DFT results

monoclinic ZrSe3 (No. 11), sheared by +2.25% between the [010] and [100] axes by GFN1-xTB (tight binding) (remark: doubtful: it relaxed to a cell whose proportions differ from the given one's by over 8%) → electronic DOS in a window of about ±0.2 eV centered on the Fermi energy 0.058 states/eV per atom, ΔE vs. the undeformed cell 0.932 meV per atom, shearing stress (τ) 0.559 GPa
tetragonal CaCuZn2Se4 (No. 121), -1.2% uniaxial strain parallel to [110] by vdW-DF-C09 (remark: doubtful: the average over energy may be far from the value at the Fermi level itself, and can even change the other way) → electronic DOS in a window of about ±0.2 eV centered on the Fermi energy 0.961 states/eV per atom
orthorhombic WCo5Pd2 (No. 69) by PBEsol → electronic DOS in a window of about ±0.2 eV centered on the Fermi energy 1.256 states/eV per atom, spin polarization near the Fermi level -50.57 %, maximum local spin moment 1.312 μ_B
orthorhombic TaW2B4 (No. 71), sheared by +2.25% between the [100] and [010] axes by PBEsol → electronic DOS in a window of about ±0.2 eV centered on the Fermi energy 0.307 states/eV per atom, ΔE vs. the undeformed cell 4.115 meV per atom, shearing stress (τ) 6.010 GPa
tetragonal Ag2CuIn2 (No. 139) by PBEsol → electronic DOS in a window of about ±0.2 eV centered on the Fermi energy 0.345 states/eV per atom
orthorhombic Ni2CuIn5 (No. 44), pressurized to 8 GPa by r2SCAN → electronic DOS in a window of about ±0.2 eV centered on the Fermi energy 0.383 states/eV per atom
rhombohedral Hf2Nb2WC5 (No. 160), +1.6% equibiaxial strain in (0001), other strain components zero by vdW-DF-cx → electronic DOS in a window of about ±0.2 eV centered on the Fermi energy 0.278 states/eV per atom
tetragonal UAg2Si2 (No. 139) by PBEsol → electronic DOS in a window of about ±0.2 eV centered on the Fermi energy 1.468 states/eV per atom, spin polarization near the Fermi level 74.02 %, Hill-averaged shear modulus GH 56.73 GPa, VRH Young's modulus 147.9 GPa, elastic tensor component C11 180.5 GPa, elastic tensor component C12 87.39 GPa